bare (111)-oriented iridium surface, surface Ir atom (bonded to 9 Ir, and to C of the adsorbate; level with the adsorbate-free surface's top heavy atom) beside the adsorbed product of the step C5H5* → C5H4* + H* (earlier: Cp is adsorbed alone), surface coverage 0.98 nm⁻² by r2SCAN on r2SCAN+rVV10 geometries (remark: the product may have lower forms) → Bader charge on Ir in the ground state 0.09 e, net Bader charge of the core-ionized iridium atom, core-hole charge included -0.08 e